r2SCAN+rVV10 run on V2CdCl6 (C2/m, #12), Ti dopant on a vanadium site (Ti_V), 1 in 6 (remark: not the ground state) finished: ΔE_sub = -0.22 eV
DFT-LDA run on ScBiSb2Se6 (Cm, #8) finished: minimum optical phonon frequency ω_min at the Γ point (imaginary modes negative) = 49.58 1/cm
HSE run on La2Ni2Ga (C2/c), (100) surface, 13.6 Å film (remark: doubtful: it includes the strain energy of another functional's geometry) finished: surface energy = 0.83 J/m²
N12 run on InGa6P4As3 (Cm, #8), neutral As vacancy (V_As) (site 3 of 3), 42-atom cell (remark: doubtful) finished: total spin magnetic moment of the cell = 0.498 μ_B, highest spin moment of any atom = 0.059 μ_B